We ran a test of r2SCAN's magnetic order (no splitting calculated) on VOF [Pmn2_1] and found that its HSE06 mean altermagnetic band splitting is 0.000 eV.
When the silver calcium yttrium telluride AgCaYTe3 [R3m] is calculated with HSE06, the computed Eg (direct) is 2.44 eV.
When Re2OBr4Cl2 [C2/m] is calculated with r2SCAN+rVV10, the net spin moment is 0.0 μB/atom.
When Ba2NiAs2 [Ibam] is calculated with r2SCAN, the volume per atom is 29 A^3/atom.
We ran r2SCAN on the lithium nickel nitride LiNi2N [P4/mbm] (remark: the magnetic order is undecided) and found that its net spin moment is 0.0 μB/atom.
When antiperovskite Cr3GaN [Pm-3m] is calculated with PBEsol, the net spin moment is 0.0 μB/atom.
We ran r2SCAN on the lead bismuth vanadium oxide Pb2BiVO6 [Cmc2_1] and found that its computed Eg (direct) is 3.21 eV.
We ran r2SCAN on the manganese chromium vanadium sulfide MnCr4VS8 [P2/m] and found that its density ρ is 3.95 g/cc, its formation energy ΔEcp relative to the most competing phases is 16 meV per atom and its E_coh per atom is 4.36 eV/atom.
We ran PBE on Ni4O3F2 [P-3m1] and found that its heat of formation is -1.0 eV/atom.
When Mn2LiAsO6 [R3] is calculated with r2SCAN+U, the heat of formation is -1.9 eV/atom.
When the rubidium lutetium fluoride RbLu2F7 [P4/mbm] is calculated with PBE, the heat of formation is -3.8 eV/atom.
When the barium iron arsenide Ba3Fe8As8 [P4/mmm] is calculated with r2SCAN, the density ρ is 5.69 g/cc, the formation energy ΔEcp relative to the most competing phases is 20 meV per atom, the E_coh per atom is 4.03 eV/atom and the density of states at the Fermi level is 0.43 per eV per atom.
When HBO2 [Pna2_1] is calculated with r2SCAN, the density ρ is 2.70 g/cc and the E_coh per atom is 5.45 eV/atom. Measurements on HBO2 (phase not stated) find a density of 2.486 g/cm³.
When ScZrSi2 [P21/m] is calculated with r2SCAN, the volume per atom is 18 A^3/atom.
When the titanium molybdenum carbide Ti4MoC5 [I4/m] is calculated with r2SCAN, the density ρ is 5.71 g/cc, the E_coh per atom is 7.07 eV/atom and the density of states at the Fermi level is 0.28 per eV per atom.
When the potassium manganese selenide K2MnSe2 [Ibam] is calculated with r2SCAN, the net spin moment is 0.0 μB/atom.
We ran r2SCAN on Al6Si4C7N2 [R-3m] (spin polarisation off) and found that its volume per atom is 11 A^3/atom.
We ran an optimally tuned hybrid (PBE-based) on Al2SiCN2 [R3m] and found that its computed direct–fundamental bandgap difference (optimally tuned hybrid functional) is 1.23 eV and its tuned fraction of short-range exact exchange is 25.1 %.
When the lithium manganese chloride Li2MnCl4 [R3m] is calculated with r2SCAN+U+rVV10, the density ρ is 2.47 g/cc and the formation energy ΔEcp relative to the most competing phases is 22 meV per atom.
When the rhenium iron phosphide ReFeP [P-62m] (spin polarisation off) is calculated with r2SCAN, the bulk modulus B is 312 GPa.
When the rubidium manganese antimonide RbMnSb [P4/nmm] is calculated with PBE, the density ρ is 4.57 g/cc, the formation energy ΔEcp relative to the most competing phases is 88 meV per atom and the E_coh per atom is 2.66 eV/atom.
We ran r2SCAN+U on Sr2TiVO6 [P4/mmm] and found that its volume per atom is 12 A^3/atom.
We ran r2SCAN on BaBeBF7 [R3m] and found that its net spin moment is 0.0 μB/atom.
We ran r2SCAN on Pt2ZnP [Pmn21] and found that its net spin moment is 0.0 μB/atom.